According to r2SCAN, TaCo (P21/m) has a density of states N(E) averaged over approximately E<sub>F</sub> ± 0.4 eV of 0.554 states/eV per atom. At the HSE06 level, NbVMo<sub>2</sub> (110) (Fm-3m) (6.6 Å film) (remark: doubtful: it includes the strain energy of another functional's geometry) shows a surface energy σ of 3.06 J/m2.